{"formula": "low-density amorphous structure of InGaZnO4 at 5.24 grams per cubic centimetre", "case": "O atom (of a hydroxyl; neighbours In at 2.11 Å (which has 5 O), Zn at 2.17 Å (4 O), Zn at 2.19 Å (4 O); H at 0.973 Å; 0.97 Å from the defect) at interstitial H (charge +1; as a hydroxyl; nearest metals In at 2.6 Å, Zn at 2.7 Å, Zn at 2.7 Å, Zn at 2.7 Å and Ga at 3.3 Å)", "xc": "HSE06 on r²SCAN geometries", "remark": "such values missed their lab check; a learned potential made the glass", "C_Q (e²qQ/h) of ¹⁷O [MHz]": -5.89, "EFG asymmetry parameter η": 0.67}
{"formula": "amorphous indium gallium zinc oxide with an atomic ratio of In:Ga:Zn = 1:2:1", "case": "O atom (bonded to 2 In and 2 Zn at 2.06 to 2.14 Å), defect-free, quenched sample 3", "xc": "DFT-r2SCAN", "remark": "such values missed their lab check; a learned potential made the glass", "C_Q (e²qQ/h) of ¹⁷O [MHz]": 1.83, "EFG asymmetry parameter η": 0.71}
{"formula": "amorphous In-Ga-Zn oxide (In:Ga:Zn = 4:1:1)", "case": "O atom (bonded to 4 In at 2.14 to 2.47 Å), defect-free, quenched sample 1", "xc": "DFT-r2SCAN", "remark": "such values missed their lab check; a learned potential made the glass", "C_Q (e²qQ/h) of ¹⁷O [MHz]": 2.31, "EFG asymmetry parameter η": 0.86}
{"formula": "amorphous indium gallium zinc oxide with an atomic ratio of In:Ga:Zn = 5:1:6", "case": "O atom (bonded to 1 In and 3 Zn at 1.94 to 2.10 Å), defect-free, quenched sample 1", "xc": "LAK on r²SCAN geometries", "remark": "such values missed their lab check; a learned potential made the glass", "C_Q (e²qQ/h) of ¹⁷O [MHz]": 1.53}
{"formula": "amorphous In-Zn-O with In:Zn = 1:3", "case": "O atom (bonded to 1 In and 4 Zn; to 1 In and 3 Zn without the defect; 3.38 Å from the defect) at an O vacancy holding one H (charge -1; as H on metal; the missing O was bonded to 1 In and 3 Zn; nearest metals Zn at 1.9 Å, Zn at 2.0 Å, Zn at 2.1 Å, In at 2.1 Å and Zn at 3.0 Å)", "xc": "HSE06 on r²SCAN geometries", "remark": "such values missed their lab check; a learned potential made the glass; it may ionize in a larger cell; metals trap two of the electrons, and in HSE06 such forms are almost never as stable as charge +1", "C_Q (e²qQ/h) of ¹⁷O [MHz]": -1.93}
{"formula": "amorphous indium gallium zinc oxide with an atomic ratio of In:Ga:Zn = 5:1:3", "case": "O atom (bonded to 3 In; 3.98 Å from the defect) at an O vacancy (charge +2; the missing O was bonded to 3 In and 1 Zn; nearest metals Zn at 2.1 Å, In at 2.5 Å, In at 2.8 Å, In at 2.9 Å and Zn at 3.2 Å)", "xc": "DFT-r2SCAN", "remark": "such values missed their lab check; a learned potential made the glass; includes a lasting rearrangement of the glass", "C_Q (e²qQ/h) of ¹⁷O [MHz]": 4.82, "EFG asymmetry parameter η": 0.32}
{"formula": "In2O3 in the amorphous state", "case": "O atom (bonded to 4 In; 3.38 Å from the defect) at interstitial H (charge -1; as a hydroxyl; nearest metals In at 2.6 Å, In at 2.7 Å, In at 2.7 Å, In at 2.8 Å and In at 2.9 Å)", "xc": "DFT-r2SCAN", "remark": "such values missed their lab check; a learned potential made the glass; it may ionize in a larger cell; metals trap two of the electrons, and in HSE06 such forms are almost never as stable as charge +1", "C_Q (e²qQ/h) of ¹⁷O [MHz]": -1.51, "EFG asymmetry parameter η": 0.84}
{"formula": "amorphous indium gallium zinc oxide with an atomic ratio of In:Ga:Zn = 2:3:1", "case": "O atom (bonded to 2 In, 1 Ga and 1 Zn; 3.94 Å from the defect) at an O vacancy (charge 0; the missing O was bonded to 1 In and 2 Ga; nearest metals Ga at 1.4 Å, Ga at 1.7 Å, In at 2.3 Å, Ga at 3.5 Å and Zn at 3.6 Å)", "xc": "DFT-r2SCAN", "remark": "such values missed their lab check; a learned potential made the glass; the sign means little, as η is near 1", "C_Q (e²qQ/h) of ¹⁷O [MHz]": -2.27, "EFG asymmetry parameter η": 0.96}
{"formula": "amorphous Ga2O3", "case": "O atom (bonded to 3 Ga; 3.56 Å from the defect) at interstitial H (charge +1; as a hydroxyl; nearest metals Ga at 2.4 Å, Ga at 2.4 Å, Ga at 2.7 Å, Ga at 2.7 Å and Ga at 2.7 Å)", "xc": "DFT-r2SCAN", "remark": "such values missed their lab check; a learned potential made the glass", "C_Q (e²qQ/h) of ¹⁷O [MHz]": 6.39, "EFG asymmetry parameter η": 0.81}
{"formula": "amorphous In-Ga-O with In:Ga = 2:1", "case": "O atom (bonded to 2 In and 1 Ga at 1.80 to 2.08 Å), defect-free, quenched sample 1", "xc": "LAK on r²SCAN geometries", "remark": "such values missed their lab check; a learned potential made the glass", "C_Q (e²qQ/h) of ¹⁷O [MHz]": 4.11}
{"formula": "amorphous indium gallium zinc oxide with an atomic ratio of In:Ga:Zn = 2:1:1", "case": "O atom (bonded to 1 In and 2 Ga; 2.86 Å from the defect) at an O vacancy holding one H (charge +1; as H on metal; the missing O was bonded to 1 Ga and 2 Zn; nearest metals Ga at 1.9 Å, Zn at 2.0 Å, Zn at 2.8 Å, Zn at 3.0 Å and Zn at 3.3 Å)", "xc": "HSE06 on r²SCAN geometries", "remark": "such values missed their lab check; a learned potential made the glass", "C_Q (e²qQ/h) of ¹⁷O [MHz]": 5.74}
{"formula": "amorphous In-Ga oxide (In:Ga = 1:2)", "case": "O atom (bonded to 3 Ga; 2.71 Å from the defect) at an O vacancy holding one H (charge -1; as H on metal; the missing O was bonded to 4 Ga; nearest metals Ga at 1.7 Å, Ga at 2.0 Å, Ga at 2.2 Å, Ga at 2.2 Å and Ga at 3.3 Å)", "xc": "LAK on r²SCAN geometries", "remark": "such values missed their lab check; a learned potential made the glass; it may ionize in a larger cell; metals trap two of the electrons, and in HSE06 such forms are almost never as stable as charge +1", "C_Q (e²qQ/h) of ¹⁷O [MHz]": 6.13}
{"formula": "amorphous indium gallium zinc oxide with an atomic ratio of In:Ga:Zn = 1:1:4", "case": "O atom (bonded to 4 Zn; 3.15 Å from the defect) at an O vacancy holding two H (charge +2; as one H on metal and a hydroxyl; the missing O was bonded to 1 Ga and 2 Zn; nearest metals Ga at 1.8 Å, Zn at 1.9 Å, Zn at 2.9 Å, Ga at 3.3 Å and Zn at 3.4 Å)", "xc": "LAK on r²SCAN geometries", "remark": "such values missed their lab check; a learned potential made the glass", "C_Q (e²qQ/h) of ¹⁷O [MHz]": 1.54}
{"formula": "amorphous indium gallium zinc oxide with an atomic ratio of In:Ga:Zn = 4:2:3", "case": "O atom (bonded to 4 Zn; 2.75 Å from the defect) at an O vacancy holding one H (charge -1; as H on metal; the missing O was bonded to 1 In, 1 Ga and 2 Zn; nearest metals Zn at 1.6 Å, In at 2.0 Å, In at 2.2 Å, Zn at 2.3 Å and Ga at 3.0 Å)", "xc": "LAK on r²SCAN geometries", "remark": "such values missed their lab check; a learned potential made the glass; it may ionize in a larger cell; metals trap two of the electrons, and in HSE06 such forms are almost never as stable as charge +1", "C_Q (e²qQ/h) of ¹⁷O [MHz]": 0.40}
{"formula": "amorphous indium gallium zinc oxide with an atomic ratio of In:Ga:Zn = 1:3:6", "case": "O atom (bonded to 1 In and 2 Zn; 3.28 Å from the defect) at an O vacancy holding one H (charge +1; as H on metal; the missing O was bonded to 1 In, 2 Ga and 1 Zn; nearest metals Ga at 1.8 Å, Zn at 1.9 Å, In at 2.6 Å, Ga at 2.9 Å and Ga at 3.3 Å)", "xc": "LAK on r²SCAN geometries", "remark": "such values missed their lab check; a learned potential made the glass; includes a lasting rearrangement of the glass; the sign means little, as η is near 1", "C_Q (e²qQ/h) of ¹⁷O [MHz]": -3.98}
{"formula": "amorphous In-Ga-O with In:Ga = 3:1", "case": "O atom (bonded to 3 In at 2.07 to 2.12 Å), defect-free, quenched sample 3", "xc": "LAK on r²SCAN geometries", "remark": "such values missed their lab check; a learned potential made the glass", "C_Q (e²qQ/h) of ¹⁷O [MHz]": 3.68}
{"formula": "amorphous In-Zn-O with In:Zn = 1:1", "case": "O atom (bonded to 3 In and 1 Zn; to 2 In and 1 Zn without the defect; 3.68 Å from the defect) at interstitial H (charge +1; as a hydroxyl; nearest metals In at 2.6 Å, Zn at 2.6 Å, In at 2.7 Å, In at 2.9 Å and In at 3.0 Å)", "xc": "HSE06 on r²SCAN geometries", "remark": "such values missed their lab check; a learned potential made the glass; includes a lasting rearrangement of the glass", "C_Q (e²qQ/h) of ¹⁷O [MHz]": 2.92}
{"formula": "amorphous Ga-Zn-O with Ga:Zn = 5:1", "case": "O atom (bonded to 2 Ga and 1 Zn at 1.84 to 2.11 Å), defect-free, quenched sample 2", "xc": "r²SCAN with semicore states", "remark": "such values missed their lab check; a learned potential made the glass", "C_Q (e²qQ/h) of ¹⁷O [MHz]": 5.05}
{"formula": "amorphous indium gallium zinc oxide with an atomic ratio of In:Ga:Zn = 1:3:2", "case": "O atom (bonded to 2 Ga and 1 Zn at 1.82 to 1.92 Å), defect-free, quenched sample 5", "xc": "HSE06 on r²SCAN geometries", "remark": "such values missed their lab check; a learned potential made the glass", "C_Q (e²qQ/h) of ¹⁷O [MHz]": 4.85}
{"formula": "amorphous indium gallium zinc oxide with an atomic ratio of In:Ga:Zn = 2:1:3", "case": "O atom (bonded to 2 In and 1 Ga at 1.85 to 2.14 Å), defect-free, quenched sample 2", "xc": "LAK on r²SCAN geometries", "remark": "such values missed their lab check; a learned potential made the glass", "C_Q (e²qQ/h) of ¹⁷O [MHz]": 4.18}
{"formula": "amorphous In-Ga-O with In:Ga = 1:5", "case": "O atom (bonded to 3 Ga; 3.87 Å from the defect) at interstitial H (charge +1; as a hydroxyl; nearest metals In at 2.4 Å, Ga at 2.5 Å, In at 2.6 Å, Ga at 3.0 Å and Ga at 3.4 Å)", "xc": "HSE06 on r²SCAN geometries", "remark": "such values missed their lab check; a learned potential made the glass", "C_Q (e²qQ/h) of ¹⁷O [MHz]": 6.29}
{"formula": "amorphous Ga-Zn-O with Ga:Zn = 1:1", "case": "O atom (bonded to 2 Ga and 1 Zn; 3.52 Å from the defect) at an O vacancy holding one H (charge +1; as H on metal; the missing O was bonded to 2 Ga and 1 Zn; nearest metals Zn at 1.9 Å, Ga at 2.1 Å, Ga at 2.2 Å, Ga at 3.2 Å and Zn at 3.2 Å)", "xc": "HSE06 on r²SCAN geometries", "remark": "such values missed their lab check; a learned potential made the glass", "C_Q (e²qQ/h) of ¹⁷O [MHz]": 5.27}
{"formula": "amorphous indium gallium zinc oxide with an atomic ratio of In:Ga:Zn = 3:1:1", "case": "O atom (bonded to 4 In; 2.88 Å from the defect) at an O vacancy holding one H (charge +1; as H on metal; the missing O was bonded to 3 In and 1 Ga; nearest metals Ga at 1.7 Å, In at 2.3 Å, In at 2.6 Å, In at 2.7 Å and In at 3.3 Å)", "xc": "HSE06 on r²SCAN geometries", "remark": "such values missed their lab check; a learned potential made the glass", "C_Q (e²qQ/h) of ¹⁷O [MHz]": 3.63}
{"formula": "amorphous In-Zn-O with In:Zn = 2:1", "case": "O atom (bonded to 2 In and 2 Zn; 3.98 Å from the defect) at an O vacancy holding two H (charge +2; as one H on metal and a hydroxyl; the missing O was bonded to 4 In; nearest metals In at 2.1 Å, In at 2.2 Å, In at 2.7 Å, In at 3.1 Å and In at 3.5 Å)", "xc": "HSE06 on r²SCAN geometries", "remark": "such values missed their lab check; a learned potential made the glass", "C_Q (e²qQ/h) of ¹⁷O [MHz]": -3.43}
{"formula": "amorphous indium gallium zinc oxide with an atomic ratio of In:Ga:Zn = 3:1:2", "case": "O atom (bonded to 1 In and 2 Zn; 2.60 Å from the defect) at an O vacancy (charge +2; the missing O was bonded to 2 In and 2 Zn; nearest metals Zn at 1.9 Å, In at 2.2 Å, In at 2.3 Å, Zn at 2.5 Å and In at 3.6 Å)", "xc": "LAK on r²SCAN geometries", "remark": "such values missed their lab check; a learned potential made the glass", "C_Q (e²qQ/h) of ¹⁷O [MHz]": 2.51}
{"formula": "amorphous In-Zn oxide (In:Zn = 1:5)", "case": "O atom (bonded to 4 Zn; to 5 Zn without the defect; 2.98 Å from the defect) at an O vacancy (charge 0; the missing O was bonded to 4 Zn; nearest metals Zn at 1.4 Å, Zn at 1.7 Å, Zn at 2.1 Å, Zn at 2.5 Å and Zn at 3.6 Å)", "xc": "LAK on r²SCAN geometries", "remark": "such values missed their lab check; a learned potential made the glass", "C_Q (e²qQ/h) of ¹⁷O [MHz]": -2.85}
{"formula": "amorphous In-Ga-Zn oxide (In:Ga:Zn = 3:2:1)", "case": "O atom (bonded to 1 In, 2 Ga and 1 Zn; 3.17 Å from the defect) at an O vacancy holding one H (charge +1; as H on metal; the missing O was bonded to 2 In and 2 Ga; nearest metals In at 2.0 Å, Ga at 2.3 Å, In at 2.3 Å, Ga at 2.4 Å and In at 2.9 Å)", "xc": "HSE06 on r²SCAN geometries", "remark": "such values missed their lab check; a learned potential made the glass", "C_Q (e²qQ/h) of ¹⁷O [MHz]": 3.55}
{"formula": "amorphous In-Ga-Zn oxide (In:Ga:Zn = 10:1:1)", "case": "O atom (bonded to 3 In and 1 Ga at 1.92 to 2.43 Å), defect-free, quenched sample 2", "xc": "DFT-r2SCAN", "remark": "such values missed their lab check; a learned potential made the glass", "C_Q (e²qQ/h) of ¹⁷O [MHz]": 2.30, "EFG asymmetry parameter η": 0.09}
{"formula": "amorphous Ga-Zn oxide (Ga:Zn = 2:1)", "case": "O atom (bonded to 2 Ga and 1 Zn; 2.70 Å from the defect) at an O vacancy holding two H (charge +2; as one H on metal and a hydroxyl; the missing O was bonded to 3 Ga; nearest metals Ga at 1.6 Å, Ga at 2.0 Å, Ga at 2.7 Å, Ga at 3.4 Å and Ga at 3.4 Å)", "xc": "HSE06 on r²SCAN geometries", "remark": "such values missed their lab check; a learned potential made the glass; includes a lasting rearrangement of the glass", "C_Q (e²qQ/h) of ¹⁷O [MHz]": 5.44}
{"formula": "amorphous In-Ga-O with In:Ga = 1:1", "case": "O atom (bonded to 2 In and 1 Ga at 1.88 to 2.12 Å), defect-free, quenched sample 1", "xc": "HSE06 on r²SCAN geometries", "remark": "such values missed their lab check; a learned potential made the glass", "C_Q (e²qQ/h) of ¹⁷O [MHz]": 6.12}
{"formula": "amorphous In-Zn oxide (In:Zn = 1:2)", "case": "O atom (bonded to 2 In and 2 Zn; 3.90 Å from the defect) at interstitial H (charge +1; as a hydroxyl; nearest metals Zn at 2.4 Å, Zn at 2.6 Å, Zn at 2.6 Å, Zn at 2.6 Å and Zn at 2.7 Å)", "xc": "DFT-r2SCAN", "remark": "such values missed their lab check; a learned potential made the glass; the structure isn't a minimum in HSE06", "C_Q (e²qQ/h) of ¹⁷O [MHz]": 2.11, "EFG asymmetry parameter η": 0.38}